Calculated properties

* Al(CH3)2 adsorbed on the I-precovered Al-terminated θ-CuAl2(001) surface (6.8 I atoms/nm²), supercell area of 1.46 nm²: rev-vdW-DF2 maximum Al–C bond distance in the adsorbate 1.96 Å, C-H bond length of the adsorbed species 1.10 Å